Computed values

We ran LDA on Mn solute at the Σ7(0001) twist GB in hcp Ru (on Ru sites, solute coverage 2.26 atoms/nm²) and found that its magnetic moment of the Mn solute is 2.29 μB.